cubic rubidium hexafluorogermanate | GGA-PBEsol | calculated energy gap: 6.1 eV
Tl2BaSn2Te4 [C2/m], +3% [010] uniaxial strain, lateral dimensions fixed | HSE | calculated energy gap: 0.9 eV